DFT results

hexagonal NdCuPb in P63/mmc was studied in SevenNet-0 (machine-learned potential) (remark: not the ground state), where its minimum optical phonon frequency ω_min at the Γ point (imaginary modes negative) equals -54.22 cm-1.
GaIn2AlN4 in I4/mmm was studied in r2SCAN, where its atomic volume equals 11.0 Å3/atom.
Within PET-OMAD-S (machine-learned potential), Ca3PtPd8 in R-3m is found to have a Voigt–Reuss–Hill shear modulus of 48.65 GPa, a Young's modulus (Voigt–Reuss–Hill average) of 129.0 GPa, a single-crystal elastic constant C11 of 187.4 GPa, a single-crystal elastic constant C12 of 91.43 GPa, a single-crystal elastic constant C13 of 82.14 GPa and a single-crystal elastic constant C33 of 225.8 GPa.
Within PBEsol, tetragonal MnFe2Pt in I-4m2 (in the unit cell of MoFe2Pt) (remark: doubtful) is found to have an E_MAE (easy axis > 0) of -0.577 meV atom⁻¹ and a uniaxial magnetocrystalline anisotropy constant Ku (positive for easy axis) of -7.182 MJ/m³.
Within PBEsol, rhombohedral Pb2AuO2I in R-3m is found to have an electron effective mass m* of 0.44 m_0.
Within PBEsol, tetragonal Yb2PdPtSb2 in P-4m2 is found to have a lattice parameter a of 4.609 Å, a unit-cell parameter c of 6.517 Å and a density of 10.69 g/cm3.
Within r²SCAN-L, trigonal HfTiSi2C4 in P3m1 is found to have a formation energy per atom of -0.20 eV/atom.
Within BLYP, cubic BeHg3S4 in P-43m (remark: doubtful: the gap is so narrow that the bands may be crossed or inverted) is found to have a calculated band gap of 0.11 eV.
tetragonal W3Si2 in P4/mbm was studied in WC, where its average DOS within approximately ±0.2 eV of the Fermi level equals 0.572 states/eV per atom.
Within PBEsol, orthorhombic ZrNb3Pt8 in Immm is found to have an atomic volume of 16.2 Å3/atom.
Within LDA, triclinic C24H12Cl4N4O2S8 in P-1 (external pressure of 1.5 GPa) is found to have a calculated band gap of 0.00 eV.
trigonal CoNi3Ge2 in P3m1 (in the unit cell of PtNi3Ge2) was studied in optPBE-vdW, where its average DOS within approximately ±0.4 eV of the Fermi level equals 0.760 states/eV per atom, its spin polarisation near the Fermi level equals -4.98 % and its highest spin magnetic moment among all atomic sites equals 0.212 Bohr magnetons.